BHN(C(CH3)(NCH3))(CH3) adsorbed on Ir(111) by rev-vdW-DF2 (remark: some starts fell apart, so it may be short-lived) -> nearest-neighbour B_ads–Ir_surf distance 2.04 angstrom, nearest-neighbour H_ads–Ir_surf distance 1.72 angstrom, nearest-neighbour N_ads–Ir_surf distance 2.02 angstrom, nearest-neighbour C_ads–Ir_surf distance 2.18 angstrom, d(B–H) in the adsorbate 1.47 angstrom, d(B–N) in the adsorbate 1.49 angstrom